Within LDA on r2SCAN+rVV10 geometries, a freestanding (100)-oriented rutile GeO2 (P42/mnm) film 6 cation layers thick ((2×2) surface cell of 51 Å², 3 HF adsorbed per side) (remark: not checked against measurements; sensitive to the arrangement of H) is found to have a magnitude of the vacuum-level step across the film of 0.53 eV. a free-standing (101) film of 5 cation layers cut from tetragonal (P42/nmc) Hf0.5Zr0.5O2 (indexed on a 3.6 × 3.6 × 5.2 Å cell, Hf and Zr in alternate planes, with 2 H2O taken up on each face per 45 Å² cell) was studied in r2SCAN+rVV10 (remark: not checked against measurements; it may have no barrier to the lower form; sensitive to the arrangement of H; only metastable), where its magnitude of the vacuum-level step across the film equals 0.16 eV. Within HSE06 on r2SCAN+rVV10 geometries, a substrate-free (0001) slab of 4 cation planes cut from hexagonal La2O3 (space group P-3m1) (Miller indices referred to a 3.9 × 3.9 × 6.1 Å cell, 2×2 surface cell, 1 NH3 adsorbed per 53 Å² cell on each surface) (remark: not checked against measurements; sensitive to the arrangement of H) is found to have a magnitude of the vacuum-level step across the film of 0.00 eV and an IP − IP_bare (each from the bulk valence band edge and averaged over both faces) of -1.10 eV. an unsupported (100) nanosheet comprising 6 cationic layers of m-HfO2 (P21/c) (oxygen replaced with nitrogen on both faces, 1 × (3 out, 2 in) per face per 27 Å² cell) was studied in r2SCAN+rVV10 (remark: not checked against measurements), where its magnitude of the vacuum-level step across the film equals 0.00 eV.